First-principles data

Q: What does GGA-PBEsol give for Fe2SrS6 in P-31m?
A: The density ρ is 3.597 g/cm3, the average nearest-neighbor distance is 2.319 Å, the unit cell dimension a is 5.816 Å, the lattice parameter c is 6.172 Å and the S-site bond length averaged over the 2 nearest neighbours is 2.193 Å.

Task: estimate the HSE result for CdSr2GeN in P21/m.
Answer: wavenumber of the lowest-lying optical phonon at the Brillouin zone centre (negative if imaginary) 36.40 cm⁻¹

Q: What does r²SCAN give for Ca2AuZn2Sb3 in P63/mmc (at 0.5 GPa)?
A: The density of states N(E) averaged over approximately EF ± 0.4 eV is 0.095 states/eV per atom.

Q: What does r2SCAN+rVV10 give for SnVW2S8 in Imm2 (remark: doubtful: it includes the strain energy of another functional's geometry)?
A: The formation enthalpy is -0.75 eV per atom.

Task: estimate the SCAN result for AlGa5P2As4 in Pmm2 (+5.4% [010]/[001] shear strain).
Answer: conduction-band effective mass 0.17 m_e

Q: What does LDA give for VSnS3Se in Pm?
A: The magnetization M is 0.12 μ_B/atom.

Task: estimate the LAK result for Al5NiWTi in P2 (remark: doubtful: it includes the strain energy of another functional's geometry).
Answer: formation enthalpy -0.27 eV per atom

Task: estimate the MACE-MPA-0 (machine-learned potential) result for Co2Ir in P-3m1 (+2.4% equibiaxial strain in (0001)).
Answer: strain-induced change in total energy 23.69 meV/atom and direction-averaged in-plane stress σip (positive for tension) 11.97 GPa

Q: What does r2SCAN+rVV10 give for Mo3Cr3Ge2 in R32?
A: The volume is 13.4 A^3/atom.

Q: What does r²SCAN give for HfZr7N8O4 in Imm2?
A: The calculated bandgap energy is 2.07 eV.

Task: estimate the r²SCAN result for AlB4NP4 in R3m (at 10 GPa).
Answer: density ρ 3.110 g/cm3, average nearest-neighbor distance 1.865 Å, shortest center-to-vertex distance in the P coordination polyhedron 1.891 Å, longest center-to-vertex distance in the P coordination polyhedron 1.929 Å and ΔV/V0 -7.317 %

Q: What does HISS give for CuAgIn5 in I4mm?
A: The calculated bandgap energy is 0.00 eV.